First-principles data

## SnSi2 in P2/m, monoclinic, neutral H interstitial (H_i), 24-atom cell, Si-rich
GGA-PBEsol results
E_form: 0.9 eV

## In3S4 in I41/amd, Sn substituting for In (6-fold site), 1 in 12
r2SCAN meta-GGA results
a-axis length: 7.862 Å
c: 11.02 Å
mean distance between the dopant and its 6 nearest neighbours: 2.850 Å
change in average atomic volume: 0.966 %

## MoNiB2 in P21/m, monoclinic, neutral C interstitial (C_i), 32-atom cell
r2SCAN meta-GGA results
maximum host-atom displacement: 0.235 Å

## RuRh5Al6 in Immm, orthorhombic, (001) face, 12.6 Å film
HSE06 hybrid DFT results
E_vac − EF: 4.7 eV

## K2CuNiF6 in I4/mmm, tetragonal
SCAN+rVV10 results
highest spin moment of any atom: 1.766 μB

## Au3NbTe4 in P-43m, cubic, Cd dopant on an Au site (Cd_Au), 1 in 12
B3LYP results
total magnetization of the cell: 1 μB
highest spin moment of any atom: 0.426 μB

## Hf3ZrFe4 in P4/mmm, Os substituting for Fe (next to 4 Hf and 4 Zr), 1 in 16
GGA-PBEsol results
a-axis length: 3.113 Å
c: 12.47 Å
mean distance between the dopant and its 8 nearest neighbours: 2.730 Å
change in average atomic volume: 0.980 %

## SnSi3As4S4 in P1
HSE06+D3 results
calculated band gap: 1.9 eV

## rock-salt KCl in Fm-3m
GGA-PBEsol results
static relative permittivity: 5
lab value: static permittivity 4.85 (291 K, at 63 MHz, powder value converted to compact solid, high-frequency powder measurement)

## Zr3Sn, (001) film, about 10 Å thick, with Pb for the outermost Sn
r2SCAN meta-GGA results
near-Fermi-level density of states (DOS, window half-width ≈ 0.2 eV): 1.149 states/eV per atom

## Zr2TiNb2N5 in I4mm, tetragonal, Se dopant on a N site (Se_N) (next to 2 Nb and 4 Zr), 1 in 25
r2SCAN meta-GGA results
near-Fermi-level density of states (DOS, window half-width ≈ 0.4 eV): 0.391 states/eV per atom

## In6GaAs7 in R3m, rhombohedral
r2SCAN+D3(BJ) results
formation energy from the elements: -0.4 eV/atom